DFT results

amorphous In-Ga-Zn oxide (In:Ga:Zn = 2:1:3), metal with the most spin at interstitial H (charge 0; with a neutral H atom or a hole on O) by LAK on r2SCAN geometries (remark: a learned potential made the glass; the isotropic part lacks core polarization; such forms are almost never the stable ones; most sites ionize in HSE06) → isotropic ⁶⁷Zn hyperfine coupling (mean over 4 sites where that is Zn) -19.0 MHz, isotropic ⁶⁷Zn hyperfine coupling (lowest of 4 sites where that is Zn) -59.0 MHz, isotropic ⁶⁷Zn hyperfine coupling (highest of 4 sites where that is Zn) 28.0 MHz, scatter (1σ) of the isotropic ⁶⁷Zn hyperfine coupling (over 4 sites where that is Zn) 36 MHz